Computed values

- CaCoNiAs2 (space group No. 119): r²SCAN magnetic moment on the cobalt atom 1.35 Bohr magnetons, magnetic moment on the nickel atom 0.35 Bohr magnetons
- V2Rh3Pt3 (space group No. 187): r²SCAN magnetic moment on the rhodium atom -0.23 Bohr magnetons, magnetic moment on the platinum atom -0.09 Bohr magnetons
- PdAuZn (space group No. 8): r²SCAN C_abs/V of a small sphere in water (400–700 nm) 21 μm²/μm³, C_abs/V of a small sphere in water (700–1350 nm) 4.6 μm²/μm³
- Zr4N (space group No. 221): r²SCAN reflectance trough wavelength 470 nm, reflectance R(λ_dip) 51 %